Simulation summary

2H-tungsten(IV) selenide (P6₃/mmc), Pt replacing W
functional: HSE06 hybrid DFT
highest stable charge state: 1 e

zinc-blende GaAs (F-43m), O on As's site
functional: HSE06 hybrid DFT
remark: a further charge may be stable; this method missed its lab check
highest stable charge state: 1 e
lowest stable charge state: -1 e

ferroelectric orthorhombic hafnium(IV) oxide, interstitial F atom
functional: r2SCAN with HSE06 band edges
remark: a lower state may be missing
highest stable charge state: 1 e
lowest stable charge state: -1 e

normal spinel magnesium aluminium oxide, C replacing Al
functional: HSE06 hybrid DFT
remark: a further charge may be stable; this method missed its lab check
highest stable charge state: 1 e
lowest stable charge state: -1 e